| compound | system | method | remark | result |
|---|---|---|---|---|
| α-quartz SiO2(0001) with 9.7 OH per nm² before adsorption, all in geminal Si(OH)2 pairs, after taking up 0.7 HF per nm² | 1.44 nm² surface cell | HSE06//r²SCAN+rVV10 | - | valence band maximum of the slab relative to vacuum -9.00 eV; E_LUMO − E_vac of the slab -1.40 eV |
| Si(100)-2×1 with the dangling bond of every dimer atom saturated by one H | etch step F2(g) → F (on a further Si) + F (on a further Si), with the surface's Si-Si parted (the first reaction of F2 near the C-Si dimer bond of (*Si)2(*SiH)CH; C in place of the reacting Si atom), 1.18 nm² surface cell | r²SCAN+rVV10 | its k-points omit Γ, so the gap may be too wide | E_HOMO − E_vac of the slab before reaction -5.20 eV; vacuum-aligned LUMO level of the starting slab -3.55 eV |